When orthorhombic Pca2_1 HfO2 with Y and Ce on 6.25% and 3.12% of the cation sites and compensating V_O on 1.56% of the O sites (zero stress, one Hf29Y2CeO63 special quasirandom structure (SQS)) is calculated with r2SCAN+rVV10, the average Z*_Born(Y) is 3.99 e, the average Z*_Born(Hf) is 5.19 e, the average Z*_Born(Ce) is 5.22 e and the average Z*_Born(O) is -2.60 e.